{"compound": "orthorhombic ordered Hf₁.₅Ti₀.₅Sb", "space_group": "Immm, #71", "method": "DFT (r2SCAN)", "worst-axis ρ0λ [×10⁻¹⁶ Ω m²]": 34.5}
{"compound": "Y2ScAg2", "space_group": "P4/mbm", "method": "DFT (r2SCAN)", "worst-axis ρ0λ [×10⁻¹⁶ Ω m²]": 24.7, "degree of transport spin polarisation [%]": -7}
{"compound": "orthorhombic CaAg₂TeS₄", "space_group": "Imma, #74", "method": "DFT (r2SCAN)", "worst-axis ρ0λ [×10⁻¹⁶ Ω m²]": 816}
{"compound": "rhombohedral ordered Hf₀.₂₅Zr₀.₇₅Nb₂", "space_group": "R3m, #160", "method": "DFT (r2SCAN)", "worst-axis ρ0λ [×10⁻¹⁶ Ω m²]": 9.70, "degree of transport spin polarisation [%]": 0.0}
{"compound": "Cu2SeS3", "space_group": "Pm", "method": "DFT (r2SCAN)", "worst-axis ρ0λ [×10⁻¹⁶ Ω m²]": 16.1}
{"compound": "Sc4NSe3", "space_group": "Cmmm", "method": "DFT (r2SCAN)", "worst-axis ρ0λ [×10⁻¹⁶ Ω m²]": 40.5}
{"compound": "orthorhombic Sr₄Pt₃Zn", "space_group": "Pmm2, #25", "method": "DFT (r2SCAN)", "worst-axis ρ0λ [×10⁻¹⁶ Ω m²]": 78.8}
{"compound": "tetragonal Sr₂Pt₄InAl₃", "space_group": "P4̄m2, #115", "method": "DFT (r2SCAN)", "worst-axis ρ0λ [×10⁻¹⁶ Ω m²]": 29.7}
{"compound": "rhombohedral Y₄CuZn₂Al", "space_group": "R3̄m, #166", "method": "DFT (r2SCAN)", "worst-axis ρ0λ [×10⁻¹⁶ Ω m²]": 16.6}
{"compound": "tetragonal CaLa₅Se₈", "space_group": "I4̄, #82", "method": "r2SCAN+rVV10", "worst-axis ρ0λ [×10⁻¹⁶ Ω m²]": 47.6}
{"compound": "LaTaRu", "space_group": "P4/nmm", "method": "DFT (r2SCAN)", "worst-axis ρ0λ [×10⁻¹⁶ Ω m²]": 10.4}
{"compound": "rhombohedral Mg₃Cu₂", "space_group": "R3̄, #148", "method": "DFT (r2SCAN)", "worst-axis ρ0λ [×10⁻¹⁶ Ω m²]": 14.1}
{"compound": "orthorhombic V₅Fe₆Al", "space_group": "Immm, #71", "method": "DFT (r2SCAN)", "worst-axis ρ0λ [×10⁻¹⁶ Ω m²]": 16.5, "degree of transport spin polarisation [%]": 36}
{"compound": "Hf3Fe2Zn3", "space_group": "P-62m", "method": "DFT (r2SCAN)", "worst-axis ρ0λ [×10⁻¹⁶ Ω m²]": 43.6, "degree of transport spin polarisation [%]": 35}
{"compound": "tetragonal Ti₃Si", "space_group": "I4/mmm, #139", "method": "DFT (r2SCAN)", "worst-axis ρ0λ [×10⁻¹⁶ Ω m²]": 15.3}
{"compound": "Ta2Ru3Zn", "space_group": "P4/mmm", "method": "DFT (r2SCAN)", "worst-axis ρ0λ [×10⁻¹⁶ Ω m²]": 208}